First-principles data

According to rev-vdW-DF2 with HSE06 band edges, As on O's site in HfSiO4 (I41/amd) (with the pure elements as reservoirs) (remark: not converged with the cell's size; not checked against measurements) has a formation energy with the Fermi level at midgap of 10.00 eV and a lowest-formation-energy charge state at midgap of 0.00 e.

At the PBEsol ΔSCF on r²SCAN geometries level, C_i in alpha-quartz SiO2 (charge +2, atom: Si with 3 O at 1.56 to 1.78 Å, 1 C at 1.88 Å and 1 Si at 2.46 Å, part of the defect) (remark: such values missed their lab check; metastable, as the same atoms form a lower defect; the frozen core may make Si's shifts 10 to 20% too large) shows a Si 2p core-level shift relative to the perfect crystal of 2.64 eV.

At the LAK level, V_O in TiN(111)/o-Hf0.5Zr0.5O2/TiN(111) with 5.6 excess O/nm² (sheet concentration of 6.3×10¹³ cm⁻² in orthorhombic-phase Hf0.5Zr0.5O2, 3.8 Å from the electrode's outer atomic plane at interface 2, site with bonds to 1 Hf and 2 Zr) (remark: one site in one model; not checked against measurements) shows an E^f at EF of the metal electrode, vs. O2 molecules of 5.96 eV, an energy change on transferring O from this site to an interstitial site within the gate metal (negative if favorable) of 7.43 eV, an oxygen scavenging energy of this site, with the O filling an existing N vacancy of the electrode (negative = favorable) of 1.12 eV and a reaction energy for moving this site's oxygen atom to the nearer interface (negative = exothermic) of 2.23 eV.

At the B2GP-PLYP-D3(BJ)//ωB97X-D3(BJ) level, dissociative electron capture by gaseous TiHF2 to give TiHF + F⁻ (remark: not checked against measurements) shows a 0 K thermochemical limit for the reaction of 3.02 eV.

At the transition-state theory on r²SCAN+rVV10 level, the reaction B-N + NH3 → B-NH2 + H-N of one molecule with one B-N bond in trigonally bonded (sp²) a-BN (single site chosen for a low-energy TS and product: bond length 1.51 Å, B under attack bound to 3 N, departing N bound to 3 B with angles of 105° and 135° to that bond) (remark: not checked against measurements; the glass is a bond-switching model; may be several orders of magnitude too high; the highest of 2 saddles; no tunnelling or back reaction) shows a log10(r/s⁻¹) for the per-bond rate r at 25 °C and an equilibrium gas pressure of 1 bar of 4.2.

At the TASK level, interstitial H near the interface of amorphous Al2O3 on β-Ga2O3(-201) (distance to interface 2 = 1.1 Å, in a-Al2O3, CN(O) = 1 at q = +1, CN(Ga) = 1 at q = -1) (remark: one site in one model; the same calculation in HSE06 missed its lab check) shows a (+1/-1) charge transition level above the VBM of β-Ga2O3 of 3.21 eV.

At the PBE0-D3(BJ)/SMD//B3LYP-D4 with no outer waters and a literature proton hydration energy level, the loss of H⁺ from [Ru(HO2)2(H2O)4]⁺ to give [Ru(HO2)2(OH)(H2O)3] in water (ligand, in any protonation state: peroxide) (remark: the same calculation in ωB97M-V/SMD missed its lab check; the method's mean absolute error on like measurements is 4.1 log units) shows a negative base-10 logarithm of the acid dissociation constant at 25 °C of 9.4.

At the r²SCAN molecular dynamics level, a recoiling N atom in Si3N4 (β-Si3N4 structure, off the threefold axes, bonded to 3 Si, 182-atom cell at 0 K, kicked about 3° off the line of one of its bonds, towards that neighbour, 3° from pointing at a bonded neighbour, 90° from the c axis, on a line that passes 0.1 Å from the Si atom 1.7 Å ahead) shows a maximum excursion d_max of the primary knock-on atom (PKA) following a recoil of 35.7 eV of 1.48 Å, a maximum excursion d_max of the primary knock-on atom (PKA) following a recoil of 42.8 eV of 1.65 Å, a maximum excursion d_max of the primary knock-on atom (PKA) following a recoil of 46.9 eV of 1.74 Å and a maximum excursion d_max of the primary knock-on atom (PKA) following a recoil of 51.4 eV of 1.82 Å.

According to HSE06 (relaxed in HSE06), the interstitial O2 molecule in InGaZnO4 (amorphous) (site by a void, relaxed structure for q = 0: triplet O2, zero metal coordination on each O) (remark: a learned potential made the glass; not checked against measurements, and a related check on crystals missed; one site in one model; includes a lasting rearrangement of the glass) has a (0/-) charge transition level below the CBM of 1.04 eV.

According to r²SCAN, the Σ19 (32-50)[0001] symmetric tilt grain boundary in hcp Ru (remark: not checked against measurements; a lower structure may exist) has a reversible work of separation into plain, relaxed crystal faces of 5.34 J m-2.

According to r²SCAN, an O vacancy holding one H (charge 0; as H on metal; the missing O was bonded to 1 In and 3 Zn; nearest metals Zn at 1.9 Å, Zn at 2.2 Å, In at 2.2 Å, Zn at 2.4 Å and Zn at 3.2 Å) in amorphous In-Ga-Zn-O (In:Ga:Zn = 2:1:3) (remark: not checked against measurements; a learned potential made the glass; it may ionize in a larger cell; this form is never the stable one in HSE06) has an overall ESR hyperfine broadening from In, Ga and H nuclei (standard deviation σ) of 65.3 mT, a standard deviation of the full EPR spectrum due to In, Ga and H hyperfine splittings excluding the largest-contributing nucleus of 21.9 mT and a normalized participation ratio of the spin density (~160-atom cell) of 0.053.

At the B3LYP-D4/C-PCM level, the intermediate in the aqueous cleavage of the Si-Si bond of Si(SiH3)(CH3)(OH)-SiH3 (a cluster model of silicon with carbon) by water (3 further explicit waters, in pure water, direct path with no adduct; at this point: with the bond broken and a new group on the center) shows a length of the Si–Si bond to the leaving group of 4.168 Å.